Simulation summary

HSE12 gives orthorhombic Ba<sub>2</sub>CuZn [Amm2] a calculated band gap of 0.00 eV.
DFT-PBEsol gives a (110)-oriented monoclinic AlBiS<sub>2</sub> surface [P2/c] (t<sub>film</sub> = 9.6 Å) a calculated band gap of 0.44 eV.
HISS gives WN [I41md] a calculated band gap of 0.00 eV.
DFT-HSE06 gives a (110)-oriented cubic MgAu<sub>2</sub>Sn surface [Fm-3m] (t<sub>film</sub> = 7.1 Å) a calculated band gap of 0.00 eV.
DFT-HSE06 predicts that a (11-20)-oriented rhombohedral Li<sub>4</sub>ZnN<sub>2</sub> surface [R-3m] (t<sub>film</sub> = 3.6 Å) has a calculated band gap of 1.71 eV.
DFT-HSE06 gives trigonal Nb<sub>4</sub>W<sub>3</sub>Mo<sub>2</sub> [P-3m1] a calculated band gap of 0.00 eV.
HISS predicts that tetragonal LaRhGa<sub>4</sub>Si<sub>2</sub> [P4/mmm] has a calculated band gap of 0.00 eV.
DFT-HSE06 gives a (110)-oriented monoclinic Sc<sub>5</sub>Co<sub>2</sub> surface [C2/c] (t<sub>film</sub> = 10.8 Å) a calculated band gap of 0.00 eV.
optPBE-vdW predicts that a (11-20)-oriented rhombohedral Fe<sub>2</sub>Co<sub>3</sub>Ni<sub>2</sub> surface [R3m] (t<sub>film</sub> = 3.7 Å) has a calculated band gap of 0.00 eV.
DFT-HSE06 gives a film with its surfaces parallel to the (100) planes of TiNb<sub>2</sub>Ga<sub>2</sub> (thickness t ≈ 14 Å (ordered-cell indices), In substitution at the outermost Ga sites) a calculated band gap of 0.00 eV.
DFT-HSE06 predicts that a film with its surfaces parallel to the (010) planes of Y<sub>2</sub>GeAs (thickness t ≈ 11 Å (ordered-cell indices), Sc substitution at the outermost Y sites) has a calculated band gap of 0.00 eV.
DFT-HSE06 gives a (001)-oriented monoclinic Sc<sub>3</sub>Hf<sub>2</sub>N<sub>4</sub> surface [C2/m] (t<sub>film</sub> = 20.2 Å) a calculated band gap of 0.00 eV.